Simulation summary

| Formula | Space group | System | Theory | Remark | Result |
|---|---|---|---|---|---|
| ZrSi$_2$ | C2/c, monoclinic | Au dopant on a Si site (next to 4 Si and 4 Zr), 1 in 20 | PBEsol | - | N(E) within ~0.4 eV of E$_F$ 0.240 states/eV per atom |
| Au4Cu | I4/mmm | In substituting for Au (next to 8 Au and 4 Cu), 1 in 20 | HSE06 | doubtful: it includes the strain energy of another functional's geometry | substitutional energy -0.45 eV |
| Y$_2$PdAg | P4/mmm, tetragonal | neutral interstitial C, 32-atom cell | HSE06 | - | N(E) within ~0.4 eV of E$_F$ 0.552 states/eV per atom |
| MnFe$_3$Ni$_3$ | R3m, rhombohedral | Pt dopant on a Ni site (site 1 of 3), 8.33% Pt | r²SCAN | - | N(E) within ~0.4 eV of E$_F$ 0.822 states/eV per atom; degree of spin polarisation around E$_F$ -60.24 %; cell spin magnetic moment 55.66 μB; largest on-site spin moment 3.375 μB |
| W3CoB3 | Cmcm | Mo substituting for W (15-fold site), 1 in 18 | HSE06 | - | substitutional energy -0.22 eV |
| Sc$_6$Ge$_2$PTe$_3$ | C2/m, monoclinic | - | PET-OMAD-S (machine-learned potential) | - | V/N 22.1 Å³ per atom |
| chalcopyrite ZnGeN$_2$ | - | (110)-oriented surface, 4.8 Å film | HSE06 | - | mean distance to the closest neighbouring atom 1.820 Å; vertical distance between the film's topmost and bottommost nuclei 3.601 Å; shortest interatomic contact 1.735 Å |
| Sr$_2$Hg$_4$In$_2$BiSb | Cm, monoclinic | - | HSE06 | - | N(E) within ~0.4 eV of E$_F$ 0.197 states/eV per atom |
| SnGe3S2Se2 | R3m | neutral Sn-on-Ge antisite (site 3 of 3), 32-atom cell | HISS | - | computed E$_{gap}$ (HOMO-LUMO) 0.140 eV |
| AgAl$_5$ | P3m1, trigonal | neutral missing Al atom (site 2 of 10), 48-atom cell | HSE06 | - | N(E) within ~0.4 eV of E$_F$ 0.322 states/eV per atom |
| HfZrCN | I-4m2 | neutral Hf vacancy (next to 4 C and 2 N), 32-atom cell | GAM | - | N(E) within ~0.4 eV of E$_F$ 0.246 states/eV per atom |
| Hf$_4$InC$_2$Sb | P$\bar{6}$m2, hexagonal | (11$\bar{2}$0)-oriented surface, 8.3 Å film | PBEsol | - | work function 3.73 eV |
| TiNbVSn | F$\bar{4}$3m, cubic | - | SevenNet-l3i5 (machine-learned potential) | - | V/N 17.4 Å³ per atom |
| RbScCr$_2$O$_8$ | C2/m, monoclinic | F dopant on an O site (site 1 of 3), 1 in 24 | HSE06 | doubtful | computed largest spacing between adjacent energy levels near the Fermi level 2.599 eV |
| ordered In$_{0.75}$Al$_{0.25}$Sb | Amm2, orthorhombic | neutral missing In atom (site 2 of 2), 32-atom cell | PBEsol | - | computed E$_{gap}$ (HOMO-LUMO) 0.000 eV |
| MoGaO$_4$ | I4$_1$md, tetragonal | (110)-oriented surface, 4.6 Å film | r²SCAN | - | surface energy 1.11 J m-2 |
| NiAl$_2$ | Immm, orthorhombic | - | PBEsol+DMFT | - | computed band gap 0.00 eV |
| Pt2Pd5 | C2/m | - | HSE12s | - | computed band gap 0.00 eV |
| Pt$_4$CuAg | I$\bar{4}$m2, tetragonal | - | rMS-RPBEl | doubtful | N(E) within ~0.4 eV of E$_F$ 0.418 states/eV per atom |
| Zr2Ti5NiSi8 | Pm | neutral Zr vacancy (5-fold site), 32-atom cell, from the pure elements | r²SCAN+rVV10 | doubtful: it includes the strain energy of another functional's geometry | ΔE$_f$ 3.68 eV |
| HfRhNiSn | F-43m | - | PBEsol | - | N(E) within ~0.4 eV of E$_F$ 0.673 states/eV per atom |
| Sc2TaBC | C2 | - | PET-OMat-S (machine-learned potential) | - | formation energy from the elements -0.41 eV atom⁻¹ |
| 2H-YCuO2 | P63/mmc | Br substituting for O, 1 in 16 | r²SCAN | - | lattice parameter a 3.568 Å; lattice parameter c 11.27 Å; mean distance between the dopant and the closest atom 2.466 Å; volume change per atom 1.351 % |
| ZrSe$_2$ | R$\bar{3}$m, rhombohedral | two-dimensional (2D) nanosheet, 1 layer | r²SCAN+D3(BJ) | - | formation energy from the elements -1.49 eV atom⁻¹ |